LaVN2 in P4/mmm by PBEsol -> elastic Debye temperature 608.6 K
orthorhombic AuCuCoSn in Pmmm by SevenNet-0 (machine-learned potential) -> elastic Debye temperature 164.4 K
monoclinic VIr2 in C2/m by PET-OMAD-S (machine-learned potential) -> elastic Debye temperature 385.4 K
orthorhombic Zr2CN in Pmmm, superlattice period 3 + 3 by r2SCAN -> elastic Debye temperature 722.7 K
orthorhombic Mn3Fe3Co2 in Pmm2, superlattice period 1 + 1 by PET-OMat-S (machine-learned potential) -> elastic Debye temperature 588.2 K
orthorhombic Mg2La3Ga in Cmmm by SevenNet-l3i5 (machine-learned potential) -> elastic Debye temperature 147.0 K
SrCaO2 in P-3m1, 3 + 3 superlattice by r2SCAN -> elastic Debye temperature 528.4 K
orthorhombic MgRuZn in Amm2 by PET-OMat-S (machine-learned potential) -> elastic Debye temperature 341.1 K
tetragonal BaSr2Mg in P4mm by HSE06 -> elastic Debye temperature 160.7 K
orthorhombic Cs2BaSrSb2 in Pccm, superlattice period 1 + 1 by PBEsol -> elastic Debye temperature 111.1 K
rhombohedral ZrTaC2 in R-3m, superlattice period 1 + 1 by r2SCAN -> elastic Debye temperature 647.7 K
monoclinic LiAgP2 in Cc by MACE-MPA-0 (machine-learned potential) (remark: doubtful) -> elastic Debye temperature 258.2 K
W2Pt2AlCu in P4mm, 1 + 1 superlattice by MACE-MPA-0 (machine-learned potential) -> elastic Debye temperature 263.4 K
orthorhombic TiVB2 in Pmc2_1, superlattice period 1 + 1 by MACE-MPA-0 (machine-learned potential) -> elastic Debye temperature 906.5 K
Hf2IrPdSi2 in Pmc21, 1 + 1 superlattice by PET-OMAD-S (machine-learned potential) -> elastic Debye temperature 368.2 K
trigonal Na2SrSeS in P3m1, superlattice period 1 + 1 by PET-OMat-S (machine-learned potential) -> elastic Debye temperature 284.9 K